First-principles data

At the RPBE ΔSCF on r²SCAN+rVV10 geometries level, a surface Ru atom (bonded to H, O and 9 Ru; 1.1 Å below the adsorbate-free surface's top heavy atom; one of 2 alike) beside the adsorbed product of the step N2H4 → NHNH2* + H* (N2H4 dissociates at a bond to H) on (2×2)-O/Ru(0001) (0.25 ML, hcp hollow) (adsorbed at a surface density of 0.99 × 10¹⁴ per cm²) (remark: the product may have lower forms) shows a Ru 3d5/2 core-level binding energy (CLBE, Fermi-level reference, aligned to one measured peak) of 280.06 eV and an EB(Ru 3d5/2) − EB(substrate Ru 3d5/2) of 0.06 eV.
At the r²SCAN ΔSCF on r²SCAN+rVV10 geometries level, a surface Ru atom (bonded to 6 Al and 4 Ru, and to Cl of the adsorbate; 0.1 Å above the adsorbate-free surface's top heavy atom; one of 2 alike) beside reacted BCl3 (split into BCl2 (on Ru) and Cl (on Al and Ru)) on clean RuAl(110) surface (adsorbed at a surface density of 1.00 × 10¹⁴ per cm²) (remark: its lab check passed, but had no case like this; its calibration, in a metal, may not carry over; other products may be lower) shows a Ru 3d5/2 core-level binding energy (CLBE, Fermi-level reference, aligned to one measured peak) of 278.66 eV.